Computed values

the second transition state in the aqueous cleavage of the Si-C bond of SiF3-CH2F (a cluster model of a low-k film, as made or after a plasma) by HF2⁻, 3 further explicit waters, etchant at 1 mol/L, associative path; at this point: Si-F forms and H transfer / B3LYP-D4/C-PCM / Si-C bond distance (bond to the leaving group): 1.899 Å / imag. freq. (abs. value): 96 1/cm / Si-F distance (forming bond): 2.383 Å / angle of the bond being formed to the leaving-group bond: 180 degrees
the product complex of the gas-phase ligand exchange Pt(CH2CHCH2)2 + Si2H6 → PtH(CH2CHCH2) + CH2CHCH2SiH2SiH3, singlet / ωB97X-D3(BJ) / Si-C internuclear distance for the bond formed in going from reactants to products: 1.89 Å / silicon-carbon bond order from Mayer analysis for the bond that the reaction forms: 1.02